Calculated properties

At the PET-MAD-S 1.6 (machine-learned potential) level, cubic LiCu3TiTe4 in P-43m, #215 shows a compression modulus of 39 GPa. At the BEEF-vdW level, trigonal CsNaZrF6 in P312, #149 shows a volume of 22.0 Å^3/atom. At the DFT (LDA) level, hexagonal ZrPdSi in P-6m2, #187 shows an average DOS within approximately ±0.4 eV of the Fermi level of 0.439 states/eV per atom. At the DFT (LDA) level, monoclinic BaAgBiSeS2 in Pm, #6 shows a calculated VBM–CBM gap of 0.77 eV. At the SevenNet-l3i5 (machine-learned potential) level, SrAgPdSi2 in I-4m2 (remark: without LO-TO splitting) shows a maximum zone-center phonon frequency (no LO-TO splitting) of 368 cm-1. According to DFT (PBEsol), cubic Sc3ZnC in Pm-3m, #221 (remark: without LO-TO splitting) has a maximum zone-center phonon frequency (no LO-TO splitting) of 409 cm-1. According to hybrid DFT (HSE06), MnRu2Bi in Fm-3m (on the lattice of MnRu2Sb) has a calculated VBM–CBM gap of 0.00 eV. According to r2SCAN+SOC, monoclinic Zr4NbV3W4 in P2/m, #10 (remark: doubtful: it includes the strain energy of another functional's geometry) has a mixing energy relative to ZrNbW and ZrVW in the Imma structure of 2.48 meV per atom. According to PET-MAD-S 1.6 (machine-learned potential), tetragonal Fr2ZnF5 in P4/mmm, #123 (-1% axial strain in the [110] direction) has a volume of 20.4 Å^3/atom. At the LAK level, 1T-platinum diselenide in P-3m1, #164 shows an average DOS within approximately ±0.2 eV of the Fermi level of 0.083 states/eV per atom. At the DFT (PBEsol) level, MgCdS2 in I-42d shows a compression modulus of 59 GPa. At the DFT (PBEsol) level, trigonal Zn2STe in P3m1, #156 shows a lowest zone-center optical phonon frequency (negative if imaginary) of 28.68 cm-1.